Calculated properties

compound & symmetry & system & functional & remark & maximum spin magnetic moment on a single atom [μ_B] \\
\hline
Ba2MoCrO6 & I4/mmm, tetragonal & - & PBE+U & - & 2.860 \\
HfMoZrTiO8 & P2 & - & HSE06 & - & 1.655 \\
Li2FeP2S6 & P312, trigonal & - & PBE & - & 3.394 \\
Sr2TiMnO6 & P4/mmm, tetragonal & at 12 gigapascals & r²SCAN & not the ground state & 2.478 \\